DFT results

an isolated pair of neutral Cr and Bi atoms, lowest electronic state found, head-on collision, by centre-of-mass energy by scalar-relativistic PBE0 (remark: not checked against measurements; lacks spin-orbit coupling, which matters here) => closest-approach distance at 1 eV 2.063 Å, closest-approach distance at 3 eV 1.939 Å, closest-approach distance at 10 eV 1.722 Å, closest-approach distance at 30 eV 1.469 Å, closest-approach distance at 100 eV 1.173 Å
an isolated pair of neutral P and Pd atoms, lowest electronic state found, head-on collision, by centre-of-mass energy by scalar-relativistic r2SCAN (remark: not checked against measurements) => closest-approach distance at 1 eV 1.653 Å, closest-approach distance at 3 eV 1.580 Å, closest-approach distance at 10 eV 1.428 Å, closest-approach distance at 30 eV 1.233 Å, closest-approach distance at 100 eV 0.998 Å, closest-approach distance at 300 eV 0.782 Å
isolated system of one neutral boron atom and one neutral rhenium atom, lowest-lying state found, central collision (b = 0), energy in the centre-of-mass frame by scalar-relativistic PBE0 (remark: not checked against measurements; lacks spin-orbit coupling, which matters here) => closest-approach distance at 1 eV 1.410 Å, closest-approach distance at 3 eV 1.351 Å, closest-approach distance at 10 eV 1.223 Å, closest-approach distance at 30 eV 1.049 Å, closest-approach distance at 100 eV 0.820 Å, closest-approach distance at 300 eV 0.615 Å
isolated system of one neutral chlorine atom and one neutral gallium atom, lowest-lying state found, central collision (b = 0), energy in the centre-of-mass frame by scalar-relativistic PBE0 (remark: not checked against measurements) => closest-approach distance at 1000 eV 0.505 Å, closest-approach distance at 3000 eV 0.3344 Å
an isolated pair of neutral P and Cl atoms, lowest electronic state found, head-on collision, by centre-of-mass energy by scalar-relativistic Hartree-Fock (remark: not checked against measurements) => closest-approach distance at 1 eV 1.630 Å, closest-approach distance at 3 eV 1.550 Å, closest-approach distance at 10 eV 1.395 Å, closest-approach distance at 30 eV 1.198 Å, closest-approach distance at 100 eV 0.933 Å, closest-approach distance at 300 eV 0.654 Å
an isolated pair of neutral Sr atoms, lowest electronic state found, head-on collision, by centre-of-mass energy by scalar-relativistic Hartree-Fock (remark: not checked against measurements) => closest-approach distance at 1000 eV 0.638 Å, closest-approach distance at 3000 eV 0.4559 Å
an isolated pair of neutral H and Cr atoms, lowest electronic state found, head-on collision, by centre-of-mass energy by scalar-relativistic Hartree-Fock (remark: not checked against measurements) => closest-approach distance at 1000 eV 0.1476 Å, closest-approach distance at 3000 eV 0.0716 Å
isolated system of one neutral palladium atom and one neutral bismuth atom, lowest-lying state found, central collision (b = 0), energy in the centre-of-mass frame by scalar-relativistic ωB97M-V (remark: not checked against measurements; lacks spin-orbit coupling, which matters here) => closest-approach distance at 1 eV 2.073 Å, closest-approach distance at 3 eV 1.959 Å, closest-approach distance at 10 eV 1.768 Å, closest-approach distance at 30 eV 1.545 Å, closest-approach distance at 100 eV 1.276 Å
isolated system of one neutral nitrogen atom and one neutral indium atom, lowest-lying state found, central collision (b = 0), energy in the centre-of-mass frame by scalar-relativistic CCSD(T) (remark: not checked against measurements) => closest-approach distance at 1 eV 1.607 Å, closest-approach distance at 3 eV 1.503 Å, closest-approach distance at 10 eV 1.327 Å, closest-approach distance at 30 eV 1.118 Å, closest-approach distance at 100 eV 0.865 Å, closest-approach distance at 300 eV 0.650 Å
isolated system of one neutral chlorine atom and one neutral titanium atom, lowest-lying state found, central collision (b = 0), energy in the centre-of-mass frame by scalar-relativistic Hartree-Fock (remark: not checked against measurements) => closest-approach distance at 1000 eV 0.467 Å, closest-approach distance at 3000 eV 0.3049 Å
isolated system of one neutral beryllium atom and one neutral neon atom, lowest-lying state found, central collision (b = 0), energy in the centre-of-mass frame by scalar-relativistic PBE0 (remark: not checked against measurements) => closest-approach distance at 1 eV 1.735 Å, closest-approach distance at 3 eV 1.265 Å, closest-approach distance at 10 eV 0.982 Å, closest-approach distance at 30 eV 0.776 Å, closest-approach distance at 100 eV 0.565 Å, closest-approach distance at 300 eV 0.363 Å
isolated system of one neutral scandium atom and one neutral strontium atom, lowest-lying state found, central collision (b = 0), energy in the centre-of-mass frame by scalar-relativistic r2SCAN (remark: not checked against measurements) => closest-approach distance at 1000 eV 0.560 Å, closest-approach distance at 3000 eV 0.3856 Å
isolated system of one neutral boron atom and one neutral tellurium atom, lowest-lying state found, central collision (b = 0), energy in the centre-of-mass frame by scalar-relativistic LDA (remark: not checked against measurements) => closest-approach distance at 1000 eV 0.4057 Å, closest-approach distance at 3000 eV 0.2558 Å
isolated system of one neutral scandium atom and one neutral technetium atom, lowest-lying state found, central collision (b = 0), energy in the centre-of-mass frame by scalar-relativistic ωB97M-V (remark: not checked against measurements) => closest-approach distance at 1000 eV 0.579 Å, closest-approach distance at 3000 eV 0.3974 Å
isolated system of one neutral vanadium atom and one neutral gallium atom, lowest-lying state found, central collision (b = 0), energy in the centre-of-mass frame by scalar-relativistic PBE0 (remark: not checked against measurements) => closest-approach distance at 1 eV 1.883 Å, closest-approach distance at 3 eV 1.754 Å, closest-approach distance at 10 eV 1.523 Å, closest-approach distance at 30 eV 1.261 Å, closest-approach distance at 100 eV 0.989 Å, closest-approach distance at 300 eV 0.745 Å
an isolated pair of neutral Ga and Ta atoms, lowest electronic state found, head-on collision, by centre-of-mass energy by scalar-relativistic CCSD(T) (remark: not checked against measurements; lacks spin-orbit coupling, which matters here) => closest-approach distance at 30 eV 1.388 Å, closest-approach distance at 100 eV 1.113 Å
an isolated pair of neutral Na and Cs atoms, lowest electronic state found, head-on collision, by centre-of-mass energy by scalar-relativistic Hartree-Fock (remark: not checked against measurements) => closest-approach distance at 1 eV 2.782 Å, closest-approach distance at 3 eV 2.238 Å, closest-approach distance at 10 eV 1.775 Å, closest-approach distance at 30 eV 1.400 Å, closest-approach distance at 100 eV 1.030 Å, closest-approach distance at 300 eV 0.777 Å
an isolated pair of neutral Ti and Xe atoms, lowest electronic state found, head-on collision, by centre-of-mass energy by scalar-relativistic MP2 (remark: not checked against measurements; less sure, as one determinant describes the pair poorly) => closest-approach distance at 3 eV 2.180 Å, closest-approach distance at 10 eV 1.809 Å
isolated system of one neutral chromium atom and one neutral cobalt atom, lowest-lying state found, central collision (b = 0), energy in the centre-of-mass frame by scalar-relativistic r2SCAN (remark: not checked against measurements; r2SCAN's free Co atom has a configuration that isn't the lowest in CCSD(T)) => closest-approach distance at 1 eV 1.635 Å, closest-approach distance at 3 eV 1.481 Å, closest-approach distance at 10 eV 1.289 Å, closest-approach distance at 30 eV 1.109 Å, closest-approach distance at 100 eV 0.897 Å
isolated system of one neutral lithium atom and one neutral beryllium atom, lowest-lying state found, central collision (b = 0), energy in the centre-of-mass frame by scalar-relativistic PBE0 (remark: not checked against measurements) => closest-approach distance at 1 eV 1.709 Å, closest-approach distance at 3 eV 1.411 Å, closest-approach distance at 10 eV 0.944 Å, closest-approach distance at 30 eV 0.625 Å, closest-approach distance at 100 eV 0.3981 Å, closest-approach distance at 300 eV 0.2311 Å
isolated system of one neutral chromium atom and one neutral rhenium atom, lowest-lying state found, central collision (b = 0), energy in the centre-of-mass frame by scalar-relativistic PBE0 (remark: not checked against measurements; lacks spin-orbit coupling, which matters here) => closest-approach distance at 1 eV 1.713 Å, closest-approach distance at 3 eV 1.594 Å, closest-approach distance at 10 eV 1.429 Å, closest-approach distance at 30 eV 1.254 Å, closest-approach distance at 100 eV 1.040 Å
isolated system of one neutral phosphorus atom and one neutral rubidium atom, lowest-lying state found, central collision (b = 0), energy in the centre-of-mass frame by scalar-relativistic ωB97M-V (remark: not checked against measurements) => closest-approach distance at 1 eV 2.149 Å, closest-approach distance at 3 eV 1.900 Å, closest-approach distance at 10 eV 1.603 Å, closest-approach distance at 30 eV 1.335 Å, closest-approach distance at 100 eV 1.041 Å, closest-approach distance at 300 eV 0.760 Å
an isolated pair of neutral Te and Re atoms, lowest electronic state found, head-on collision, by centre-of-mass energy by scalar-relativistic ωB97M-V (remark: not checked against measurements) => closest-approach distance at 1000 eV 0.752 Å, closest-approach distance at 3000 eV 0.554 Å
an isolated pair of neutral Be and Fe atoms, lowest electronic state found, head-on collision, by centre-of-mass energy by scalar-relativistic CCSD(T) (remark: not checked against measurements) => closest-approach distance at 3000 eV 0.1729 Å